{"formula": "Si dangling bond (backed by three O) with Sb in place of the Si near the interface of SiO2 on Si0.75Ge0.25(001) strained to Si", "case": "distance from interface 2 into the amorphous SiO2: 3.6 Å", "xc": "HSE", "remark": "one site in one model; not checked against measurements", "passivation reaction energy (negative if exothermic) exchanging atoms with rhombohedral Sb and Si (Fermi level at mid-gap of Si0.75Ge0.25) [eV]": 1.47}